Crystal	Symmetry	Theory	Remark	Result
KZnAuSe2	Cmme	HSE06	doubtful	hole eff. mass (directional harmonic avg.) 0.407 mₑ
BaSrPtO3	C2/m	r²SCAN+rVV10	-	hole eff. mass (directional harmonic avg.) 1.636 mₑ
Ba2PtSe	P4/mmm	TM	-	hole eff. mass (directional harmonic avg.) 0.317 mₑ
Al2SiS	I-42d	PBEsol	-	hole eff. mass (directional harmonic avg.) 0.584 mₑ; Hill-averaged shear modulus GH 33.15 GPa; E_VRH 85.73 GPa; elastic constant C11 95.68 GPa; elastic constant C12 58.27 GPa; elastic constant C13 52.48 GPa
MnSiO3	R-3	optB88-vdW	doubtful	hole eff. mass (directional harmonic avg.) 4.132 mₑ
NaGaPbO4	I-4	PBEsol	-	hole eff. mass (directional harmonic avg.) 1.031 mₑ; Hill-averaged shear modulus GH 14.02 GPa; E_VRH 37.26 GPa; elastic constant C11 75.01 GPa; elastic constant C12 32.43 GPa
InGaS2Se	Cmc21	LDA	-	hole eff. mass (directional harmonic avg.) 0.787 mₑ
CsKTe	P4/nmm	r²SCAN	-	hole eff. mass (directional harmonic avg.) 1.596 mₑ